Task: estimate the PBEsol, fully quasi-harmonic result for hexagonal NbHf$_2$B$_4$N (P6$_3$/mmc).
Answer: mean linear thermal expansion at 300 K in the full quasi-harmonic approximation by PBEsol 5.5 10⁻⁶/K

Task: estimate the PBEsol result for tetragonal Zn$_2$Ru$_6$Li$_3$P$_6$ (I4/mmm).
Answer: mean linear thermal expansion at 300 K in the full quasi-harmonic approximation by PBEsol 9.9 10⁻⁶/K and share of the other modes' expansion at 300 K that stiffening modes cancel, by PBEsol 0.0 %

Task: estimate the PBEsol result for USbS (P4/nmm).
Answer: mean linear thermal expansion at 300 K in the full quasi-harmonic approximation by PBEsol 12.5 10⁻⁶/K and share of the other modes' expansion at 300 K that stiffening modes cancel, by PBEsol 0.0 %

Task: estimate the PBEsol, fully quasi-harmonic result for tetragonal RhLiGe (P4/nmm).
Answer: mean linear thermal expansion at 300 K in the full quasi-harmonic approximation by PBEsol 14.4 10⁻⁶/K